Task: estimate the GGA-PBEsol result for MgHg₄Se₃STe (C222₁).
Answer: energy of mixing from MgHg4S4Te and MgHg4Se4Te in the I-4m2 structure -10.15 meV/atom